Simulation summary

At the HSE06 (partly with r2SCAN force constants) + T-matrix and Boltzmann transport level, substitutional antimony on the silicon site in 4H-silicon carbide (polytype 4H, site Si_h, q = +1, N_def = 1E20 cm^-3, T = 300 K, BTE-RTA, carrier scattering excluded) (remark: the same calculation in r2SCAN missed its lab check on dopants that give free carriers; the defect's scattering is probably a little low; from a small supercell, whose images affect the defect strongly) shows a phonon frequency at 50% thermal conductivity accumulation of 2.6 THz and a phonon mean free path at 50% cumulative thermal conductivity of 1200 nm.